Calculated properties

KI in Fm-3m, r2SCAN+rVV10 optimized structure | r2SCAN with spin-orbit coupling, by independent particles and with the shift to HSE06's gap, where absorption reaches 1 per μm | theoretical Eg^opt: 4.74 eV; vs measured: band gap = 6.0 eV (rocksalt)
NdVO4 in I4_1/amd | r2SCAN+D4 | formation energy per atom: -3.29 eV atom⁻¹